DFT results

a free-standing (100) film of 3 cation layers cut from polar orthorhombic (Pca21) HfO2, polar axis c, bare by HSE06 on r²SCAN+rVV10 geometries (remark: not checked against measurements; it may have no barrier to the lower form; only metastable; the k-mesh can miss a band edge) => bulk-referenced electron affinity (average of the two surfaces) 2.19 eV